Calculated properties

RPBE//rev-vdW-DF2 gives AlH(CH$_3$)$_2$(ads) → AlH(CH$_3$)(ads) + CH$_3$(ads) on mixed-terminated (Al/Ir) IrAl(110) (remark: it probably has a faster way to split) a transition-state energy referenced to the vapor-phase reactant of -1.63 eV. rev-vdW-DF2 predicts that *SiF$_2$N(CH$_3$)$_2$ → *N(CH$_3$)$_2$ + *SiF$_2$ on the Si-terminated (10-12) facet of NbSi$_2$ (remark: this method missed its lab check) has a barrier height from the adsorbed reactant to the transition state of 0.99 eV.